Within DFT (LDA), Sb4S3Te3 [Immm] is found to have a longest Sb–neighbour distance in the first coordination sphere of 3.225 angstrom.